{"formula": "single tantalum adatom on the clean (001) face of tetragonal W2N isostructural with β-Mo2N", "xc": "rev-vdW-DF2", "remark": "the same calculation in r2SCAN+rVV10 missed its lab check on metal adatoms; the surface is metastable, as it has a lower form; one such structure, met by chance", "atomic adsorption energy with respect to the isolated atom, once incorporated into or reconstructing the surface [eV]": -8.051}
{"formula": "amorphous InGaZnO4 of low density (5.24 g/cm³)", "case": "Zn atom (neighbours O at 1.94, 2.06 and 2.17 Å; H at 1.61 Å; nearest metal Zn at 2.89 Å; 1.61 Å from the defect) at an O vacancy holding two H (charge 0; as two H on metals; the missing O was bonded to 2 Ga and 2 Zn; nearest metals Ga at 1.8 Å, Zn at 2.1 Å, Ga at 2.7 Å, Zn at 2.7 Å and Zn at 3.6 Å)", "xc": "r²SCAN", "remark": "not checked against measurements; a learned potential made the glass; includes a lasting rearrangement of the glass; with the core hole its sign may differ", "initial-state Zn 1s core-level shift (CLS) from the mean Zn binding energy in the defect-free film [eV]": 0.05, "change in the atom's initial-state Zn 1s binding energy on introducing the defect [eV]": 0.02}
{"formula": "CuAu-type InGaAs2", "case": "interstitial Ag diffusion, an ordered alloy, path: the lowest for long-range travel, charge +1", "xc": "HSE06", "remark": "not checked against measurements", "activation barrier for hopping [eV]": 0.36}
{"formula": "gaseous Pt(CO)3(PMe3)", "xc": "PBE0-D3(BJ)", "electric dipole moment [D]": 5.22, "E(HOMO) [eV]": -6.21, "computed ε_LUMO − ε_HOMO [eV]": 5.73, "ZPE [kJ mol⁻¹]": 363.1, "molar entropy under standard conditions of pressure, 298 K [J/(mol K)]": 519, "harmonic IR peak position of the most intense band [cm⁻¹]": 2093}
{"formula": "amorphous mixed oxide of indium, gallium and zinc in the atomic proportions 2:1:1", "case": "O atom (bonded to 1 In, 2 Ga and 1 Zn; 2.52 Å from the defect) at an O vacancy holding one H (charge +1; as H on metal; the missing O was bonded to 2 Ga and 1 Zn; nearest metals Ga at 1.8 Å, Zn at 1.9 Å, Ga at 2.6 Å, Ga at 2.7 Å and Ga at 3.7 Å)", "xc": "LAK on r2SCAN geometries", "remark": "such values missed their lab check; a learned potential made the glass", "¹⁷O quadrupole coupling constant (C_Q) [MHz]": 3.81}
{"formula": "gas-phase dissociation CoCp(CO)(N2)⁺ → Co(CO)(N2)⁺ + Cp", "xc": "ωB97M-V//ωB97X-D3(BJ)", "remark": "not checked against measurements; the double hybrid and the other functionals disagree", "dissociation energy at 0 K [eV]": 2.94}
{"formula": "bare TiN(100)", "case": "reaction MoF6 → MoF6* (between the inhibitors) at a full inhibitor layer of butanal (bound by butanal → C4H7O* + ½ H2; 5.6 per nm²), less one molecule per cell,, 1.78 nm² cell, gas at 10 Pa", "xc": "transition-state theory on optB88-vdW//r2SCAN+rVV10", "remark": "not checked against measurements; a lower path may exist; from a constrained structure, not a true saddle; the top may be a constrained point on the way into the layer; with estimated vibrations", "activation energy of the reaction from the adsorbed state, from the local Arrhenius slope at 400 °C [eV]": 2.10, "log10 of the rate constant from the adsorbed state in s⁻¹ at 400 °C": -1.1, "log10(k_−1/s⁻¹) for the reverse step at 400 °C": -0.3, "log10 of the reaction probability per surface collision at 400 °C": 0.0}
{"formula": "MgO", "case": "Cl replacing O (ClO)", "xc": "r2SCAN with HSE06 band edges + a hydrogenic model with r2SCAN's band mass", "remark": "the host's gap may be too narrow; this method missed its lab check", "(0/+) CTL above the VBM [eV]": 6.49, "(0/+) CTL below the CBM [eV]": 0.05}
{"formula": "dried non-crystalline SiO2 featuring exposed, strained Si sites and free OH groups at an areal density of 1.4 nm⁻²", "case": "HfCl4 adsorbed on a full inhibitor layer of aniline (bound by aniline → C6H6N* + H*; 1.4 per nm²), supercell area of 1.45 nm²", "xc": "transition-state theory on optB88-vdW//r2SCAN+rVV10", "remark": "not checked against measurements; one patch of a glass that a learned potential made; the slab has a lower form; with estimated vibrations", "Arrhenius activation energy of molecular desorption at 250 °C [eV]": 1.19, "lg(k_des/s⁻¹), molecular desorption, T = 150 °C": 3.9, "lg(k_des/s⁻¹), molecular desorption, T = 250 °C": 6.6, "lg(k_des/s⁻¹), molecular desorption, T = 350 °C": 8.4}
{"formula": "amorphous mixed oxide of indium, gallium and zinc in the atomic proportions 2:1:3", "case": "H atom (neighbours Zn at 1.70 Å (which has 3 O), In at 2.02 Å (4 O), In at 2.32 Å (5 O); nearest O at 2.72 and 2.92 Å) at an O vacancy holding one H (charge 0; as H on metal; the missing O was bonded to 2 In and 1 Zn; nearest metals Zn at 1.8 Å, In at 2.1 Å, In at 2.3 Å, In at 3.4 Å and Zn at 3.4 Å)", "xc": "LAK on r2SCAN geometries", "remark": "not checked against measurements; a learned potential made the glass; it may ionize in a larger cell; this form is never the stable one in HSE06", "¹H isotropic hyperfine parameter a [MHz]": 91, "weakest principal hyperfine coupling to the hydrogen-1 nucleus [MHz]": 88.0, "principal ¹H hyperfine coupling constant of intermediate magnitude [MHz]": 88.0, "largest-magnitude principal value of the ¹H hyperfine tensor [MHz]": 98.0}
{"formula": "Ga vacancy near the interface of Al2O3 on GaN(0001)", "case": "6.1 Å into the GaN from interface 1, the Ga face, (0001), of GaN against Al2O3, at a site bonded to 4 N, Fermi level at the VBM of GaN, against α-Ga", "xc": "HISS", "remark": "one site in one model; a broken-symmetry spin state; a hybrid's energy for a metal is a doubtful reference; not checked against measurements", "E_f (q = +1) [eV]": 6.77}
{"formula": "monoclinic HfO2", "case": "Fe interstitial (Fe_i)", "xc": "DD-RSH-CAM", "closest iron–oxygen distance, charge state +4 [Å]": 1.78, "closest iron–oxygen distance, charge state +3 [Å]": 1.81, "closest iron–oxygen distance, charge state +2 [Å]": 1.95, "closest iron–oxygen distance, charge state +1 [Å]": 1.99, "closest iron–oxygen distance, charge state 0 [Å]": 1.97, "closest iron–oxygen distance, charge state -2 [Å]": 1.99}
{"formula": "CH3C(C)O adsorbed on Mo(110)", "xc": "rev-vdW-DF2", "adsorbate net charge from Bader charge analysis [e]": -1.47, "Δφ on adsorption at 1.12 nm² per adsorbate [eV]": -0.26, "highest harmonic vibrational frequency of the adsorbate [cm⁻¹]": 3039}
{"formula": "amorphous indium zinc oxide with an atomic In:Zn ratio of 1:2", "case": "O atom (bonded to 2 In and 2 Zn; 3.19 Å from the defect) at an O vacancy (charge +2; the missing O was bonded to 2 In and 2 Zn; nearest metals In at 2.2 Å, Zn at 2.3 Å, Zn at 2.4 Å, In at 2.6 Å and Zn at 3.4 Å)", "xc": "r²SCAN", "remark": "not checked against measurements; a learned potential made the glass; includes a lasting rearrangement of the glass; without the cell's charged background, about 0.2 eV higher per unit of positive charge; with the core hole its sign may differ", "initial-state O 1s core-level shift (CLS) from the mean O binding energy in the defect-free film [eV]": 0.52, "change in the atom's initial-state O 1s binding energy on introducing the defect [eV]": 0.17}
{"formula": "*C2H4 → *CH2CH + *H on Al3Ti(110) (Al-terminated)", "xc": "rev-vdW-DF2", "C–H distance in the transition state, breaking bond [Å]": 1.54, "modulus of the imaginary harmonic frequency of the transition structure on a rigid slab [cm⁻¹]": 695, "total net Bader charge of the adsorbed species in the TS geometry [e]": -1.53, "ΔE_ZPE‡ for the forward reaction [eV]": -0.15}
{"formula": "bulk GaAs (F-43m) in which Si substitutes for 6.25% of the Ga (N_Si = 1.4×10²¹ cm⁻³)", "case": "periodic dopants in the neutral charge state, lattice vectors of the r2SCAN-relaxed undoped host, spin-orbit effects omitted", "xc": "LAK on r2SCAN geometries", "remark": "not checked against measurements", "computed host Eg without dopants [eV]": 1.404}